When Hf₃Ni₄Bi₂Sb₂ (hafnium nickel bismuth antimonide) [No. 121] is calculated with r2SCAN meta-GGA, the energy spacing of the two uppermost valence bands is 0.32 eV. We ran r2SCAN meta-GGA on ordered Sn₀.₅Ge₀.₅PO₄ [No. 12] and found that its energy spacing of the two uppermost valence bands is 0.65 eV.